Calculated properties

Ni$_3$Cu$_4$ intermetallic in C2/m
functional: DFT-LDA
remark: doubtful
density of electronic states g(E) within roughly 0.2 eV on either side of the Fermi level: 0.837 states/eV per atom

yttrium platinum silicide (YPt$_2$Si$_2$) in P4/nmm
functional: SCAN
density of electronic states g(E) within roughly 0.2 eV on either side of the Fermi level: 0.460 states/eV per atom

ordered Zr$_{0.2}$Ti$_{0.8}$N in I4/m, uniaxially strained by -1.5% along [100]
functional: GGA-PBEsol
density of electronic states g(E) within roughly 0.2 eV on either side of the Fermi level: 0.422 states/eV per atom
strain energy: 3.534 meV/atom
uniaxial stress (tension positive): -7.955 GPa

TaWMo2N4 in P3m1, -1% uniaxial strain along [0001]
functional: GGA-PBE
density of electronic states g(E) within roughly 0.2 eV on either side of the Fermi level: 0.346 states/eV per atom

CdSnSb2 in P3m1, +3% uniaxial strain along [0001], other dimensions held
functional: vdW-DF-C09
density of electronic states g(E) within roughly 0.2 eV on either side of the Fermi level: 0.284 states/eV per atom
strain energy: 6.263 meV/atom
uniaxial stress (tension positive): 1.827 GPa

Li$_3$Ag$_3$Sn$_2$ intermetallic in Pmm2, ε$_{biax}$ = -2% in the (001) plane
functional: GGA-PBE
density of electronic states g(E) within roughly 0.2 eV on either side of the Fermi level: 0.275 states/eV per atom
strain energy: 3.947 meV/atom
mean biaxial stress (tension positive): -1.766 GPa

Zr$_2$Hf$_2$C$_3$P in R$\bar{3}$m
functional: GGA-PBE
density of electronic states g(E) within roughly 0.2 eV on either side of the Fermi level: 0.160 states/eV per atom

MoSiC$_2$ in P3m1, ε$_{biax}$ = -1.5% in the (0001) plane
functional: r²SCAN
density of electronic states g(E) within roughly 0.2 eV on either side of the Fermi level: 0.419 states/eV per atom
strain energy: 7.003 meV/atom
mean biaxial stress (tension positive): -6.599 GPa

TiBi in P63/mmc
functional: GGA-PBEsol
density of electronic states g(E) within roughly 0.2 eV on either side of the Fermi level: 0.945 states/eV per atom
average band velocity magnitude at E$_F$: 2.210 10⁵ m/s

CrRuPt$_2$Cd$_2$ intermetallic in R3m
functional: r²SCAN
remark: doubtful
density of electronic states g(E) within roughly 0.2 eV on either side of the Fermi level: 0.739 states/eV per atom
electron spin polarization in an energy window around E$_F$: 1.83 %

Ge$_5$C$_3$ in P3m1
functional: GFN1-xTB (tight binding)
remark: doubtful: this method may have relaxed the cell to another structure than the given one
density of electronic states g(E) within roughly 0.2 eV on either side of the Fermi level: 0.562 states/eV per atom

ZnPbSSe in P4/mmm, in the PbCdSSe lattice
functional: DFT-LDA
density of electronic states g(E) within roughly 0.2 eV on either side of the Fermi level: 0.228 states/eV per atom
average band velocity magnitude at E$_F$: 6.621 10⁵ m/s

WPBi in Pmn21
functional: GGA-PBE
density of electronic states g(E) within roughly 0.2 eV on either side of the Fermi level: 0.553 states/eV per atom

cadmium zinc silicide (CdZnSi) in P$\bar{6}$m2
functional: optB88-vdW
density of electronic states g(E) within roughly 0.2 eV on either side of the Fermi level: 0.422 states/eV per atom

PtTe2 in P-3m1
functional: r2SCAN+rVV10
density of electronic states g(E) within roughly 0.2 eV on either side of the Fermi level: 0.391 states/eV per atom
average band velocity magnitude at E$_F$: 5.529 10⁵ m/s

Sb in Im-3m
functional: r²SCAN
density of electronic states g(E) within roughly 0.2 eV on either side of the Fermi level: 0.589 states/eV per atom
average band velocity magnitude at E$_F$: 14.82 10⁵ m/s
Voigt–Reuss–Hill shear modulus: 26.59 GPa
Hill-averaged Young's modulus: 70.18 GPa
single-crystal elastic constant C11: 97.53 GPa
single-crystal elastic constant C12: 48.65 GPa
lab value: Sb (R-3m): Young's modulus 75.8 GPa; Sb (trigonal, R-3m): shear modulus 20 GPa

CuCd$_2$Al intermetallic in Pm
functional: GGA-PBEsol
density of electronic states g(E) within roughly 0.2 eV on either side of the Fermi level: 0.228 states/eV per atom

HgCdAsF in R3m
functional: GGA-PBE
density of electronic states g(E) within roughly 0.2 eV on either side of the Fermi level: 0.259 states/eV per atom
average band velocity magnitude at E$_F$: 3.957 10⁵ m/s

LaHfPt$_2$ intermetallic in Amm2
functional: DFT-LDA
density of electronic states g(E) within roughly 0.2 eV on either side of the Fermi level: 0.618 states/eV per atom
average band velocity magnitude at E$_F$: 4.430 10⁵ m/s

B2 AlNi, ε$_{biax}$ = -0.8% in the (111) plane
functional: DFT-LDA
density of electronic states g(E) within roughly 0.2 eV on either side of the Fermi level: 0.389 states/eV per atom
average band velocity magnitude at E$_F$: 7.664 10⁵ m/s
strain energy: 1.978 meV/atom
mean biaxial stress (tension positive): -3.344 GPa

hafnium molybdenum nitride (HfMoN$_2$) in P$\bar{6}$m2
functional: GGA-PBE
density of electronic states g(E) within roughly 0.2 eV on either side of the Fermi level: 0.604 states/eV per atom
average band velocity magnitude at E$_F$: 2.901 10⁵ m/s

MnCoPd$_3$Pt$_3$ intermetallic in Pmm2
functional: GGA-PBEsol
density of electronic states g(E) within roughly 0.2 eV on either side of the Fermi level: 1.269 states/eV per atom
electron spin polarization in an energy window around E$_F$: -40.23 %
largest atomic spin magnetic moment: 3.833 μB

TaWS2Te2 in P-6m2
functional: revTPSS
density of electronic states g(E) within roughly 0.2 eV on either side of the Fermi level: 0.604 states/eV per atom

VNbSiGe in Pmm2, under 10 GPa pressure
functional: GGA-PBEsol
density of electronic states g(E) within roughly 0.2 eV on either side of the Fermi level: 0.452 states/eV per atom